monoclinic (P21/c) ZrO2 with Si on 6.25% of the cation sites, clamped to the polar phase's (001) plane at -1% biaxial strain, in its own lowest orientation, one quasi-random Zr30Si2O64 cell; r2SCAN+rVV10 (remark: the monoclinic phase is strongly distorted); mean BEC of Si 3.86 e; mean BEC of Zr 5.29 e; mean BEC of O -2.60 e
t-phase Hf0.5Zr0.5O2 (space group P42/nmc) with 6.25 cation% Si, in-plane cell vectors of the polar phase's (001) plane scaled by -1% biaxial strain, own orientation of lowest energy, one special quasi-random Hf15Zr15Si2O64 cell; r2SCAN+rVV10 (remark: the tetragonal cell is distorted, and is tetragonal only on average); mean BEC of Si 3.92 e; mean BEC of Hf 5.23 e; mean BEC of Zr 5.32 e; mean BEC of O -2.60 e